{"formula": "wurtzite GaN", "sg": "P63mc", "case": "+3% biaxial strain in the (11-20) plane", "xc": "PBE", "lattice constant a [Å]": 3.278, "lattice constant c [Å]": 5.399, "density [g/cm³]": 5.666, "mean distance to the nearest neighbour [Å]": 1.984, "shortest distance from Ga to its first shell of neighbours [Å]": 1.984, "longest distance from Ga to its first shell of neighbours [Å]": 2.020, "measured": "unstrained GaN (hexagonal, P63mc): density = 6.07 g/cm³; unstrained GaN (wurtzite, P63mc): a = 3.189, c = 5.185 Å (298 K)"}
{"formula": "Nb3Ni4C7", "sg": "Cmcm", "xc": "PBE", "lattice constant a [Å]": 3.915, "lattice constant b [Å]": 16.95, "lattice constant c [Å]": 8.081}
{"formula": "V2W5N7", "sg": "Amm2", "xc": "PBE", "lattice constant a [Å]": 2.822, "lattice constant b [Å]": 2.852, "lattice constant c [Å]": 34.40, "density [g/cm³]": 13.42, "mean distance to the nearest neighbour [Å]": 2.152, "shortest distance from V to its first shell of neighbours [Å]": 2.137}
{"formula": "Ta3NbCN3", "sg": "Cm", "case": "at 6 GPa", "xc": "r²SCAN", "lattice constant a [Å]": 13.13, "lattice constant b [Å]": 3.167, "lattice constant c [Å]": 5.469, "density [g/cm³]": 11.06, "mean distance to the nearest neighbour [Å]": 1.997, "shortest distance from N to its first shell of neighbours [Å]": 1.978}
{"formula": "YSc3InN5", "sg": "R3m", "case": "(0001) plane strained biaxially by +2.4%", "xc": "PBEsol", "lattice constant a [Å]": 3.336, "lattice constant c [Å]": 38.91, "density [g/cm³]": 5.427, "mean distance to the nearest neighbour [Å]": 2.303, "shortest distance from N to its first shell of neighbours [Å]": 2.260, "longest distance from N to its first shell of neighbours [Å]": 2.380}
{"formula": "SnGe", "sg": "Fmmm", "xc": "PBE", "lattice constant a [Å]": 5.485, "lattice constant b [Å]": 6.105, "lattice constant c [Å]": 11.53, "density [g/cm³]": 6.582, "mean distance to the nearest neighbour [Å]": 2.729, "shortest distance from Ge to its first shell of neighbours [Å]": 2.598}
{"formula": "half-Heusler IrMnSb", "sg": "F-43m", "xc": "PBEsol", "lattice constant a [Å]": 6.030, "density [g/cm³]": 11.18, "mean distance to the nearest neighbour [Å]": 2.611, "shortest distance from Mn to its first shell of neighbours [Å]": 2.611, "longest distance from Mn to its first shell of neighbours [Å]": 2.611, "measured": "a = 6.164 Å (C1_b half-Heusler, 298 K)"}
{"formula": "ordered YCI0.5Br0.5", "case": "2D sheet, uniaxial Δa/a0 = +2%, with a the shortest lattice vector", "xc": "PBE", "lattice constant a [Å]": 3.922, "lattice constant b [Å]": 7.151, "mean distance to the nearest neighbour [Å]": 2.222, "height between the outermost atoms [Å]": 6.762, "shortest distance from Br to its first shell of neighbours [Å]": 2.911, "longest distance from Br to its first shell of neighbours [Å]": 3.088}